Ru(CO)3* dissociation into Ru(CO)2* and CO* on Ru(10-11) was studied in harmonic transition-state theory on RPBE//rev-vdW-DF2 (remark: the barrier may be too low, as DFT didn't follow the whole path; an earlier saddle may be higher), where its log10 of the reverse rate constant in s⁻¹ at 300 °C, per site at unit coverages equals 7.8. splitting of surface-bound Rh(C2H4)2(acac) into Rh(C2H4)2* and acac* at Rh(211) (acac: acetylacetonate) was studied in harmonic transition-state theory on RPBE//rev-vdW-DF2 (remark: a pose with a barely broken bond is lower), where its log10 of the reverse rate constant in s⁻¹ at 300 °C, per site at unit coverages equals -2.9. Within harmonic transition-state theory on r2SCAN+rVV10//rev-vdW-DF2, the elementary step SiH3Br* + * → SiH2Br* + H* on C54-TiSi2(111) with Si termination (remark: the same calculation in rev-vdW-DF2 missed its lab check on barriers; the saddle is mainly another motion than the bond's breaking) is found to have a log10 of the reverse rate constant in s⁻¹ at 300 °C, per site at unit coverages of 6.2 and a log10 of the reactive sticking coefficient at 300 °C of -2.0. Within harmonic transition-state theory on r2SCAN+rVV10//rev-vdW-DF2, the reaction MoO(acac)2(OH)* → MoO2(acac)2* + H* on Mo(110) (acac: acetylacetonate) (remark: the same calculation in rev-vdW-DF2 missed its lab check on barriers; the program warned about an electronic state; a lower minimum than the products' lies just after the saddle) is found to have a log10 of the reverse rate constant in s⁻¹ at 300 °C, per site at unit coverages of 0.4. Within harmonic transition-state theory on optB88-vdW//rev-vdW-DF2, the decomposition of adsorbed Ti(CH3C(CH2)CH3)Br3 into adsorbed TiBr3 and adsorbed CH3C(CH2)CH3 on the Al-terminated (110) surface of Al3Ti (remark: the same calculation in rev-vdW-DF2 missed its lab check on barriers; the program warned about an electronic state) is found to have a log10 of the reverse rate constant in s⁻¹ at 300 °C, per site at unit coverages of 7.4. the reaction MoCl* → Mo* + Cl* on Si-terminated tetragonal MoSi2(112) precovered with 7.3 Si per nm² (periodic surface cell of 1.24 square nanometres) was studied in harmonic transition-state theory on rev-vdW-DF2 (remark: this method missed its lab check on clean surfaces' barriers; the surface itself rearranges; the layer rearranges into a lower form than its reference; the saddle has no imaginary mode on a rigid slab; the layer rearranges into a higher form than its reference, and a lower one may exist; the search may have missed a lower arrangement of the layer; the products may have a lower form, or attract), where its log10 of the reverse rate constant in s⁻¹ at 300 °C, per site at unit coverages equals 11.5. loss of one F atom from adsorbed WO2F to the surface, forming WO2* and F*, on Si-terminated WSi2(112) in the tetragonal phase was studied in harmonic transition-state theory on optB88-vdW//rev-vdW-DF2 (remark: the same calculation in rev-vdW-DF2 missed its lab check on barriers; the surface itself rearranges), where its log10 of the reverse rate constant in s⁻¹ at 300 °C, per site at unit coverages equals 4.3. the surface step Al(C2H5)2* + TaI5* → Al(C2H5)2I* + TaI4* on the aluminum-terminated (110) face of Al3Ta was studied in harmonic transition-state theory on RPBE//rev-vdW-DF2 (remark: further bonds break past the saddle), where its log10 of the reverse rate constant in s⁻¹ at 300 °C, per site at unit coverages equals -1.6. the elementary step ScI3* + AlI2* → AlI3* + ScI2* on Al/Sc-terminated Al3Sc(111) was studied in harmonic transition-state theory on RPBE//rev-vdW-DF2 (remark: the barrier may be too low, as DFT didn't follow the whole path), where its log10 of the reverse rate constant in s⁻¹ at 300 °C, per site at unit coverages equals 13.0. Within harmonic transition-state theory on optB88-vdW//rev-vdW-DF2, MoN(CO)2(ad) → Mo(CO)2(ad) + N(ad) on β-Mo2N(001) (Mo/N-terminated) (remark: the same calculation in rev-vdW-DF2 missed its lab check on barriers; the surface itself rearranges; the barrier may be far too high, as the path may not begin at the reactant's lowest pose) is found to have a log10 of the reverse rate constant in s⁻¹ at 300 °C, per site at unit coverages of 1.8. Within harmonic transition-state theory on rev-vdW-DF2, the reaction NbCl* + H* → Nb* + HCl* on Si-terminated NbSi2(10-12) (remark: this method missed its lab check on barriers; the surface itself rearranges) is found to have a log10 of the reverse rate constant in s⁻¹ at 300 °C, per site at unit coverages of 9.5. the dissociation of adsorbed C2 into 2 C adatoms on Al/Co-terminated CoAl(110) was studied in harmonic transition-state theory on optB88-vdW//rev-vdW-DF2 (remark: the same calculation in rev-vdW-DF2 missed its lab check on barriers; the saddle has no imaginary mode on a rigid slab; the surface itself rearranges), where its log10 of the reverse rate constant in s⁻¹ at 300 °C, per site at unit coverages equals 1.7.